First-principles data

[r2SCAN+rVV10] (101) face of α-cristobalite (SiO2) bearing 4.9 single silanols (≡Si–OH) per square nanometre, reaction O-Ti(C5H5)(NMe2)2* + H2O → O-Ti(C5H5)(NMe2)(OH)* + HNMe2 (co-reactant's ligand exchange; following O-H* + TiCp(NMe2)3 → O-Ti(C5H5)(NMe2)2* + HNMe2; the grafted Ti is bonded to one O of the surface), 1.63 nm² supercell (remark: not checked against measurements): initial-state adsorption energy ΔE_ads (negative if energetically favourable) = -0.80 eV, overall reaction energy ΔE (isolated reactants → isolated products) = -0.56 eV, energy of reaction with all products still adsorbed, relative to the isolated reactants = -0.55 eV, gaseous product desorption energy = -0.01 eV